compound  case  theory  remark  result
reaction Ru(dmpd)2* + O* → Ru(dmpd)* + CH3C(CH2)CHC(CH3)CH2O* on Ru(0001)  dmpd: 2,4-dimethylpentadienyl  harmonic transition-state theory on RPBE//rev-vdW-DF2  the path may rise further; only an estimate, as no saddle converged  log10 of the forward rate constant in s⁻¹ (200 °C, per site at unit coverages) 4.8; log10 of the forward rate constant in s⁻¹ (300 °C, per site at unit coverages) 5.9; log10 of the forward rate constant in s⁻¹ (400 °C, per site at unit coverages) 6.7; log10 of the backward rate constant in s⁻¹ (300 °C, per site at unit coverages) -2.1
reaction Rh(hfac)(CO)2* → Rh(CO)2* + hfac* on Rh(111) precovered with 2.5 I per nm²  1.57 nm² cell, hfac: hexafluoroacetylacetonate  harmonic transition-state theory on r2SCAN+rVV10//rev-vdW-DF2  the same calculation in rev-vdW-DF2 missed its lab check on clean surfaces' barriers; the barrier may be too high, as the path starts above the reactants' lowest state; the slab's lower magnetic state isn't used  log10 of the forward rate constant in s⁻¹ (200 °C) 1.3; log10 of the forward rate constant in s⁻¹ (300 °C) 3.5; log10 of the forward rate constant in s⁻¹ (400 °C) 5.0; log10 of the reaction probability per collision from the gas (300 °C, if the layer doesn't block it) 0.0
reaction Ir(EtCp)(cod)* → Ir(cyclo[C(CHCH3)CHCHCHCH])(cod)* + H* on Ir(111) precovered with 3.7 CO per nm²  1.61 nm² cell, cod: 1,5-cyclooctadiene  harmonic transition-state theory on rev-vdW-DF2  this method missed its lab check on clean surfaces' barriers; may be too fast, as any rise to the separated fragments isn't counted  log10 of the forward rate constant in s⁻¹ (200 °C) 7.3; log10 of the forward rate constant in s⁻¹ (300 °C) 8.3; log10 of the forward rate constant in s⁻¹ (400 °C) 9.0